First-principles data

MnFeCo₃Ni₃ (P4mm, tetragonal)
functional: MEAM (force field)
elastic constant C44: 93.01 GPa
Poisson's ratio (Hill average): 0.317
longitudinal speed of sound in a polycrystal: 5.871 km/s
transverse speed of sound in a polycrystal: 3.040 km/s
elastic Debye temperature: 452.4 K

B2 TiRu
functional: r2SCAN meta-GGA
elastic constant C44: 93.22 GPa
Poisson's ratio (Hill average): 0.280
longitudinal speed of sound in a polycrystal: 6.745 km/s
transverse speed of sound in a polycrystal: 3.727 km/s
elastic Debye temperature: 507.2 K